Calculations on a neutral native As interstitial in Ni3PdSr2As4 in P-4m2 (30-atom cell, from the pure elements) with r²SCAN yield an E_form of 1.80 eV.
With r²SCAN, we obtain for YbCo2 in Fd-3m a mean density of states in a window of roughly ±0.4 eV centred on E_F of 2.228 states/eV per atom, a DOS spin polarization near E_F of -74.60 % and a highest spin moment of any atom of 1.726 μ_B.
With GGA-PBEsol, we obtain for the neutral vacancy in hcp barium in P63/mmc (36-atom cell) a mean density of states in a window of roughly ±0.4 eV centred on E_F of 1.732 states/eV per atom.
Calculations on In2Zn2YLa in P-3m1 with GGA-PBEsol yield an incompressibility of 67 GPa.
With DFT-LDA, we obtain for a (10-10)-oriented wurtzite cadmium telluride surface (15.8 Å film) (remark: doubtful: it includes the strain energy of another functional's geometry) a specific surface energy of 0.30 J/m2.
With GGA-PBEsol, we obtain for vanadium substituting for W in WZnN2 in P63mc (1 in 8) a mean density of states in a window of roughly ±0.4 eV centred on E_F of 0.088 states/eV per atom.
With r²SCAN, we obtain for Ni substituting for Al in Al2Ir3Ta in P4/mmm (1 in 8) a mean density of states in a window of roughly ±0.4 eV centred on E_F of 0.378 states/eV per atom, a DOS spin polarization near E_F of -11.14 % and a highest spin moment of any atom of 1.088 μ_B.
With sX-LDA, we obtain for tin sesquioxide in R-3 a calculated lowest direct bandgap of 3.121 eV.
Calculations on a (110)-oriented In4CuAg2 surface in C2/m (12.2 Å film) with r²SCAN (remark: doubtful) yield a mean density of states in a window of roughly ±0.2 eV centred on E_F of 0.411 states/eV per atom.
With r2SCAN+D3(BJ), we obtain for As substituting for S (site 4 of 5) in MoW3S5Te3 in Pm (1 in 10) an a-axis lattice constant of 5.665 Å, a b of 3.280 Å, a lattice parameter c of 13.30 Å, a ⟨d_NN⟩ (dopant site, 3-fold coordination) of 2.562 Å and a relative variation of the volume per atom of -0.331 %.
Calculations on a 2D sheet of ReNbS4 in P-1 (2 layers) with rVV10 yield an energy of cleavage of 0.49 J/m2.
Calculations on a neutral La-on-Sc antisite defect (site 1 of 2) in Sc2LuLaSe6 in P3m1 (30-atom cell, from the pure elements) with GGA-PBEsol yield an E_form of -0.92 eV.
Calculations on the (11-20) surface of Au2Cu2Sn3Bi in P3m1 (10.7 Å film) with BEEF-vdW yield a mean density of states in a window of roughly ±0.2 eV centred on E_F of 0.484 states/eV per atom.
With r²SCAN, we obtain for Pb5SSe2Te2 in I4mm an average electron effective mass of 0.50 m_0.
Calculations on a neutral I-on-Br antisite defect in PdRb2I2Br4 in I4/mmm (36-atom cell) with HSE yield a calculated widest DOS gap near the Fermi level E_F of 1.198 eV and a calculated HOMO-LUMO gap of 1.198 eV.
Calculations on NbTa3C4 in Fmm2 with PET-OMAD-S (machine-learned potential) yield a mean atomic volume of 11.3 A^3/atom.
With r²SCAN, we obtain for Ge substituting for Ga in GaTa2C MAX phase in P63/mmc (1 in 8) (remark: doubtful) a substitution energy E_sub of 0.38 eV.
With GGA-PBEsol, we obtain for a (100)-oriented Fe2NaSb2 surface in I4/mmm (3.5 Å film) an avg. NN distance r_NN of 2.583 Å, a vertical distance between the film's topmost and bottommost nuclei of 2.795 Å and a minimum nearest-neighbour distance of 2.299 Å.
Calculations on Sn7CdO8 in Pmm2 with rVV10 yield a mean density of states in a window of roughly ±0.4 eV centred on E_F of 0.107 states/eV per atom.
Calculations on Al2AgLiSe4 in I-4 with r²SCAN yield a C44 of 25.56 GPa, a Voigt-Reuss-Hill Poisson ratio ν_VRH of 0.330, a longitudinal wave velocity of the polycrystalline aggregate of 4.179 km/s, a S-wave velocity of the polycrystalline material of 2.104 km/s and a θ_D^el of 243.6 K.
With HSE, we obtain for the (110) surface of BeSiSb2 in I-42d (10.2 Å film) a calculated band gap of 0.60 eV.
Calculations on Sc substituting for Hf (3-fold site) in Hf2Cr2C3 in R3m (12.5% Sc) with TM (remark: doubtful) yield a mean density of states in a window of roughly ±0.4 eV centred on E_F of 0.483 states/eV per atom, a total spin magnetic moment of the cell of 0.080 μ_B and a highest spin moment of any atom of 1.489 μ_B.
Calculations on a neutral vacancy on the S sublattice (site 2 of 2) in Zn7S4Se3 in R3 (28-atom cell, from the pure elements) with DFT-LDA (remark: doubtful: it includes the strain energy of another functional's geometry) yield an E_form of 4.40 eV.
Calculations on Sb substituting for Se (site 2 of 4) in WMoSSe2Te in P3m1 (1 in 12) with DFT-LDA (remark: doubtful) yield a total spin magnetic moment of the cell of 0.000 μ_B and a highest spin moment of any atom of 0.000 μ_B.